At the r2SCAN+rVV10 on rescaled r2SCAN geometries level, one B atom captured by the Ru monovacancy in ruthenium monosilicide in No. 221 (B next to 2 Si and 4 Ru, host Si displaced off the lattice sites, including the vacancy's formation, B taken from B2H6 with release of H2, removed Ru referred to the pure element) (remark: not checked against measurements) shows an E_sol (no ZPE) of 4.21 eV and a heat of solution with the ZPE correction calculated in r2SCAN of 3.89 eV.